DFT results

formula  space group  system  theory  remark  energy of formation [eV per atom]  measured
cadmium orthosilicate (Cd2SiO4)  Pbam  -  PBE+D3  -  -1.87  -
CdI2-type tin diselenide  -  -  TPSS  doubtful: it includes the strain energy of another functional's geometry  -0.41  formation enthalpy -124.7 kJ/mol, or -0.4308 eV/atom (298 K)
Hf2TiCo3Ge2Si  Pm  -  MACE-MPA-0 (machine-learned potential)  -  -0.68  -
Ga5N2PSbAs  Cm  -  DFT (PBE)  -  -0.13  -
BiSbS3  Cm  -  LAK  doubtful: it includes the strain energy of another functional's geometry  -0.27  -
ordered Al0.75Ga0.25As  P-43m  -  DFT (PBE)  -  -0.45  -
Ni2PI  Cm  -  SevenNet-0 (machine-learned potential)  -  -0.26  -
zirconium disulfide (ZrS2)  P63mc  -  r²SCAN+rVV10  doubtful: it includes the strain energy of another functional's geometry  -1.85  ZrS2 (P-3m1): formation enthalpy -138 kcal/mol (298 K)
Hf5CN4  R-3m  -  DFT (PBEsol)  -  -1.81  -
Ba3Zn2As4  C2/m  -  optB86b-vdW  doubtful: it includes the strain energy of another functional's geometry  -0.88  -
ZrPt2Se3Te3  Cm  free-standing 2D crystal, 1 layer thick  PET-OMat-S (machine-learned potential)  doubtful: it includes the strain energy of another functional's geometry  -0.60  -
Li8Se3S  Pm-3m  -  DFT (PBEsol)  -  -1.28  -